Computed values

[RPBE on r2SCAN geometries] Mo3Si (Pm-3n, #223), solute In atoms, chemical potentials bounded by the elemental phases or spontaneous vacancy formation, competing compounds not considered (remark: not checked against measurements): equilibrium activation energy of diffusion as an interstitial, from its most stable site (Mo-rich) = 9.30 eV, equilibrium activation energy of diffusion as an interstitial, from its most stable site (Si-rich) = 8.07 eV
[optB86b-vdW on r2SCAN geometries] TiSi2 (Cmcm, #63), solute Co atoms, chemical potentials bounded by the elemental phases or spontaneous vacancy formation, competing compounds not considered (remark: not checked against measurements): equilibrium activation energy of diffusion as an interstitial, from its most stable site (Ti-rich) = 4.15 eV, equilibrium activation energy of diffusion as an interstitial, from its most stable site (Si-rich) = 3.47 eV
[optB86b-vdW on r2SCAN geometries] MoC (P-6m2, #187), solute Os atoms, chemical potentials bounded by the elemental phases or spontaneous vacancy formation, competing compounds not considered (remark: not checked against measurements): equilibrium activation energy of diffusion as an interstitial, from its most stable site (Mo-rich) = 10.31 eV, equilibrium activation energy of diffusion as an interstitial, from its most stable site (C-rich) = 10.76 eV
[DFT (r2SCAN)] ZrC (Fm-3m, #225), solute Cd atoms, chemical potentials bounded by the elemental phases or spontaneous vacancy formation, competing compounds not considered (remark: not checked against measurements): equilibrium activation energy of diffusion as an interstitial, from its most stable site (Zr-rich) = 6.74 eV, equilibrium activation energy of diffusion as an interstitial, from its most stable site (C-rich) = 5.92 eV
[DFT (r2SCAN)] V2N (P-31m), dissolved Pt, rich limits set by the pure elements or spontaneous vacancies, ignoring other compounds (remark: not checked against measurements): equilibrium activation energy of diffusion as an interstitial, from its most stable site (V-rich) = 4.26 eV, equilibrium activation energy of diffusion as an interstitial, from its most stable site (N-rich) = 5.82 eV
[RPBE on r2SCAN geometries] NbSi2 (P6_222, #180), solute Ag atoms, chemical potentials bounded by the elemental phases or spontaneous vacancy formation, competing compounds not considered (remark: not checked against measurements): equilibrium activation energy of diffusion as an interstitial, from its most stable site (Nb-rich) = 4.15 eV, equilibrium activation energy of diffusion as an interstitial, from its most stable site (Si-rich) = 3.38 eV